Simulation summary

surface step CH₃CH(CH₃)NC(CH₃)NC(CH₃)CH₃* → CH₃CH(CH₃)NC(CH₃)N* + CH₃CCH₃* on aluminum/copper-terminated θ-CuAl₂(101)
functional: rev-vdW-DF2
C-N bond length in the transition state (breaking bond): 2.42 Å
magnitude of the imaginary frequency at the transition state in the rigid-slab approximation: 204 cm⁻¹
net Bader charge of the adsorbate at the transition state: -1.81 e
zero-point energy correction to the forward activation energy: -0.11 eV